[rVV10] Ca2PbI6 (P-31m) (remark: without LO-TO splitting): highest Γ-point phonon frequency = 185 cm^-1